Calculated properties

| compound | symmetry | functional | result |
|---|---|---|---|
| Hg4Zn4SeS3Te4 | Pm | Stillinger-Weber (force field) | bulk modulus B 68 GPa |
| 2H-SiGe | - | PET-OMat-S (machine-learned potential) | average volume per atom 22.0 Å³/atom |
| Ge₂SeTe | P2₁/m | r2SCAN+rVV10 | hole effective mass (harmonic mean over directions) 0.472 mₑ |
| PtNiGeSi | P4mm | GGA-PBEsol | D(E) averaged from about 0.2 eV below to about 0.2 eV above E_F 0.271 states/eV per atom; mean Fermi velocity ⟨v_F⟩ 6.037 10⁵ m/s; G_VRH 57.72 GPa; VRH Young's modulus 155.9 GPa; elastic constant C11 197.7 GPa; elastic constant C12 167.2 GPa |